Crystal	Case	Method	Remark	Energy change on adsorption of the intact reactant (negative if bound) [eV]	ΔE$_{rxn}$ from isolated reactants to product [eV]
a-SiO$_{2}$ (4.1 OH/nm²)	etch step (*O)3SiF + CH3F(g) → (*O)2SiF2 + *OCH3 (CH3F breaking the Si-O back bond), at the Si that starts bonded to F at 1.58, O at 1.60, O at 1.61 and O at 1.63 Å, whose 1.63 Å bond breaks, 1.45 nm² cell	HSE06-D3(BJ)//r²SCAN+rVV10	not checked against measurements; one patch of a glass that a learned potential made; one site of one small amorphous model; the reference surface relaxed to a lower form; the surface is metastable, as it has a lower form	-0.36	-1.44